Simulation summary

ZnAl2SiN4 (No. 31) | r2SCAN meta-GGA | theoretical density 4.08 g/cm³ | energy above the convex hull of competing phases -6 meV/atom | atomisation energy per atom 5.36 eV/atom
NaIn5Se8 (F-43m) | r2SCAN+rVV10 | theoretical density 5.45 g/cm³ | energy above the convex hull of competing phases 28 meV/atom | atomisation energy per atom 3.31 eV/atom
Bi3HfTiTa11O36 (No. 1) | r2SCANh | theoretical density 8.79 g/cm³ | energy above the convex hull of competing phases 34 meV/atom
Ba2Ca13Pt6In3 (No. 12) | r2SCAN meta-GGA | theoretical density 5.52 g/cm³ | energy above the convex hull of competing phases 22 meV/atom | atomisation energy per atom 3.77 eV/atom | total density of states (TDOS) at E_F 0.36 per eV per atom
VMoC (Pna21) | r2SCAN meta-GGA | theoretical density 7.58 g/cm³ | energy above the convex hull of competing phases 50 meV/atom | atomisation energy per atom 6.35 eV/atom | total density of states (TDOS) at E_F 0.55 per eV per atom
MnU2N4 (I4/mmm) | r2SCAN meta-GGA | theoretical density 11.52 g/cm³ | energy above the convex hull of competing phases 32 meV/atom | atomisation energy per atom 6.14 eV/atom | total density of states (TDOS) at E_F 0.30 per eV per atom
AgSbSe2 (Pnma) | r2SCAN+D4 | theoretical density 6.05 g/cm³ | energy above the convex hull of competing phases 24 meV/atom [expt.: AgSbSe2 (halite, Fm-3m): density = 6.6 g/cm³]
IrSi (No. 14) | r2SCAN meta-GGA | theoretical density 12.96 g/cm³ | energy above the convex hull of competing phases 93 meV/atom | atomisation energy per atom 6.52 eV/atom | total density of states (TDOS) at E_F 0.09 per eV per atom [expt.: IrSi (Pnma): density = 13.1 g/cm³]